Simulation summary

PET-OMAD-S (machine-learned potential) predicts that Ge₃Si₂C in P3m1 has a B_0 of 91 GPa.